Calculated properties

linear response in r2SCAN run on CsLaNi4P4 (P4/nmm) finished: λep (r2SCAN) = 0.67
linear response in r2SCAN run on LiLa2Mg16 (R3m) finished: λep (r2SCAN) = 0.33